DFT results

At the HSE06-D3(BJ)//r2SCAN+rVV10 level, the reaction Al(acac)2* + F* + Sn(acac)2(g) → Al(acac)3* + SnF(acac)(g) at a top Al atom (originally bonded to 2 O and 2 F) on amorphous Al2O3 with 7.2 F per nm² (1.11 nm² cell) (remark: not checked against measurements; a state may be metastable; crowded by its periodic images; one patch of a glass that a learned potential made; the surface is metastable, as it has a lower form) shows a reaction energy of ligand uptake of 0.28 eV.

According to RPBE//r2SCAN+rVV10, the reaction HfBr3* + F* + HBr(g) → HfBr4* + HF(g) at a top Hf atom (originally bonded to 5 F and 1 O) on amorphous HfO2 with 6.7 F per nm² (1.19 nm² cell) (remark: not checked against measurements; a state may be metastable; one patch of a glass that a learned potential made; the surface is metastable, as it has a lower form) has a reaction energy of ligand uptake of 0.24 eV.